Simulation summary

Crystal; Symmetry; Case; Functional; Remark; Magnetic moment per atom [μB/atom]
iron(III) vanadate (FeVO4); Cmmm, #65; -; LDA; -; 0.3
CoTi; Pm-3m; on the lattice of CoAl; GGA-PBEsol; doubtful; 0.2
Ni3O2F4; Pmn21, #31; -; GGA-PBE; not the ground state; 0.5
Fe2CuSr3O6; P4/mmm, #123; -; GGA-PBEsol; -; 0.5
MnNbPSb; P3m1; at 2 GPa; AM05; -; 0.5
In3Cd6Co2K; P6/mmm, #191; -; GGA-PBE; -; 0.1
ordered HfVS1.5Se2.5; -; 2D form; LDA; -; 0.1
Zn2AlPtEu; Imm2, #44; -; GGA-PBEsol; -; 1.4
NiPdFe2B2; Cm, #8; [100], [010] shear strain component = +6.75%; GGA-PBEsol; -; 0.7
MnCa3O4F; Cc, #9; -; r²SCAN; -; 0.4
MnK6Se4; P63mc, #186; AFM stacking of FM (0001) layers; LDA; -; 0.0
VAsO4F; C2/c, #15; -; PBE+U; -; 0.1